Hf5SiN8 in F-43m / mBJ / calculated widest band gap in the vicinity of the Fermi level 2.043 eV / calculated energy of the lowest unoccupied state relative to the highest occupied state 2.043 eV